First-principles data

* Hf2S (P63/mmc), +1.2% biaxial strain in the (10-10) plane: HSE12s+SOC V/N 19.7 Å^3/atom
* Rb3SeO4F (P-43m, #215): SevenNet-0 (machine-learned potential) V/N 22.1 Å^3/atom
* Ga5P2As2Sb (R3m), at 1.5 GPa: LAK calculated electronic band gap 0.51 eV
* CaMgAsI (R-3m): r²SCAN+D3(BJ) (remark: without LO-TO splitting) ω_max(Γ) 298 cm-1